Computed values

formula; space group; case; method; remark; result
Al2BN3; Cmc21; (100) surface, 8.9 Å film; PBE0@PBE; -; electron affinity 1.54 eV
Pt3Zn3Ge2; Pm; In substituting for Zn (next to 5 Pt and 1 Zn), 1 in 12; r²SCAN; doubtful: it includes the strain energy of another functional's geometry; substitution energy -0.28 eV
SnZnSe2; R3m; atomically thin sheet, 2-layer; HSE; -; calculated energy gap 1.10 eV
Zr4ZnGeC2; P-6m2; neutral C vacancy, 32-atom supercell; GGA-PBE; -; "average outward relaxation of the first-neighbor shell around the defect 0.064 Å; displacement d_max of the most displaced host atom 0.096 Å"
HfTiO4 (hafnium titanate); C2/m; (100) face, 5.1 Å thick film; r2SCAN+rVV10; -; surface energy 1.32 J/m²
Sn4Pt4S8Te3Se5; Cm; -; DFT-LDA; doubtful: it includes the strain energy of another functional's geometry; formation enthalpy -0.38 eV per atom
Ge2SSe; Pmn21; neutral S-on-Se antisite, 32-atom cell, from the pure elements; rev-vdW-DF2; -; E_f -0.28 eV
C; R-3m; sheet, 3 layers; rVV10; -; cleavage energy 0.42 J/m²
CrPtSe4; -; atomically thin sheet; r²SCAN; doubtful; "average DOS within approximately ±0.4 eV of the Fermi level 0.466 states/eV per atom; spin polarisation in the vicinity of the Fermi level 36.79 %"
BaCa3Ti4O12; Im-3m; -; GGA-PBE; doubtful; hole conductivity effective mass (directional harmonic mean) 1.155 m_0
TaNbO5; Amm2; -; DFT-LDA; -; formation enthalpy -3.11 eV per atom
Pb2SSe(100) surface; P4/nmm; 6.4 Å thick film; WC; -; VBM depth below vacuum 4.50 eV